the reaction BHI* → BI* + H* on Mo(110); optB88-vdW//rev-vdW-DF2 (remark: the same calculation in rev-vdW-DF2 missed its lab check; the barrier may be far too high, as the path may not begin at the reactant's lowest pose; only an estimate, as no saddle converged); activation barrier from the adsorbed reactant 0.41 eV
the reaction SiCl2(CH3)2* → SiCl2CH3* + CH3* on Ru(0001); rev-vdW-DF2 (remark: this method missed its lab check; the path may rise further; only an estimate, as no saddle converged; further bonds break past the saddle); activation barrier from the adsorbed reactant 0.24 eV; energy of the transition state relative to the gas-phase reactant -0.47 eV